[PBEsol] tetragonal Ga2CuPdLa [P4/nmm]: formation energy = -0.6 eV per atom
[r2SCAN] orthorhombic YSrLiS3 [Pnma]: formation energy = -2.2 eV per atom
[r2SCAN+rVV10] double perovskite CaBa2TeO6: formation energy = -2.7 eV per atom
[r2SCAN+rVV10] cubic CdSc3O [Pm-3m]: formation energy = -1.6 eV per atom
[r2SCANh] tetragonal Al15InMg8Ge8N32 [I-4]: formation energy = -1.1 eV per atom
[r2SCAN] TaNb6Al [Cmmm]: formation energy = -0.1 eV per atom
[r2SCAN] cubic Al3Ni4Si [Im-3m]: formation energy = -0.6 eV per atom
[r2SCAN] cubic AgY3N [Pm-3m]: formation energy = -0.9 eV per atom
[r2SCAN] rhombohedral Co2Fe3 [R-3m]: formation energy = -0.2 eV per atom
[r2SCAN] beta-ErLiO2: formation energy = -3.2 eV per atom
[r2SCAN+rVV10] tetragonal ZnCN2 [I-42d]: formation energy = -0.2 eV per atom
[r2SCAN+rVV10] tetragonal Ga4GeAs2S [I-42m]: formation energy = -0.4 eV per atom
[r2SCAN] tetragonal HfYN2 [I41/amd]: formation energy = -1.9 eV per atom
[r2SCAN] Ga8Ge [I4/mmm]: formation energy = 0.2 eV per atom
[r2SCAN] Y5Si6 [Cmmm]: formation energy = -0.8 eV per atom
[PBE0] rhombohedral AlSc15Mg8O32 [R-3m]: formation energy = -3.4 eV per atom
[r2SCAN] monoclinic RuNb3Ta6 [P21/m]: formation energy = -0.1 eV per atom
[r2SCAN] tetragonal Sn7RhBa24O40 [I-4]: formation energy = -2.5 eV per atom
[r2SCAN+rVV10] Pb2Bi2Se5 [Pnma]: formation energy = -0.5 eV per atom
[r2SCAN] Li2BaPt3 [P6/mmm]: formation energy = -0.8 eV per atom
[r2SCAN] triclinic Bi8Sb7PO32 [P-1]: formation energy = -1.5 eV per atom
[B3LYP] orthorhombic Sn15GaO32 [Fmmm]: formation energy = -1.6 eV per atom
[revTPSS] hexagonal Pd2Ge [P-62m]: formation energy = -0.6 eV per atom
[r2SCANh] monoclinic Nb7Ga8SbO32 [Cm]: formation energy = -2.5 eV per atom
[r2SCAN] tetragonal Ti3ZrAs2 [I4mm]: formation energy = -1.0 eV per atom
[r2SCAN] LiGaO2 [Pna21]: formation energy = -2.2 eV per atom
[r2SCAN] orthorhombic WTaCsO6 [Imma]: formation energy = -2.7 eV per atom
[r2SCAN] SrMn3Al9 [C2/m]: formation energy = -0.2 eV per atom
[r2SCAN] Cs3AuSn4 [Pmmn]: formation energy = -0.4 eV per atom
[HSE06] triclinic Al27As26N [P1]: formation energy = -0.6 eV per atom
[PBEsol] Ba6Ca7 [C2/m]: formation energy = 0.0 eV per atom
[r2SCAN+rVV10] Mg2InSbN4 [Pmn21]: formation energy = -0.5 eV per atom